First-principles data

step in which adsorbed CH3C and adsorbed O react to give adsorbed CH2C and adsorbed OH on Co(0001) by harmonic transition-state theory on RPBE//rev-vdW-DF2 → log10(kf/s⁻¹) at 200 °C, per site at unit coverages -1.1, log10(kf/s⁻¹) at 300 °C, per site at unit coverages 1.3, log10(kf/s⁻¹) at 400 °C, per site at unit coverages 3.0, log10 of the site-normalized backward rate constant in s⁻¹ at unit coverages, 300 °C 6.7